Computed values

| crystal | space group | functional | remark | average electron effective mass [m₀] |
|---|---|---|---|---|
| Rb2YGaBr6 | R-3 | PBEsol | doubtful | 0.79 |